DFT (r2SCAN) gives an O atom (neighbours Ga at 2.01 Å (which has 5 O), In at 2.15 Å (7 O), In at 2.16 Å (5 O), In at 2.49 Å (4 O); 4.29 Å from the defect) at an O vacancy holding one H (charge 0; as H on metal; the missing O was bonded to 1 In, 1 Ga and 1 Zn; nearest metals Ga at 1.7 Å, Zn at 2.2 Å, In at 2.3 Å, Ga at 2.8 Å and Ga at 3.3 Å) in a-InGaZnO4 (low density, 5.53 g/cc) (remark: a learned potential made the glass; it may ionize in a larger cell; this form is never the stable one in HSE06) a s-channel spin population in the atom's projector augmented-wave sphere of 0.009 electrons and a p-orbital spin population in the atom's PAW sphere of 0.034 electrons.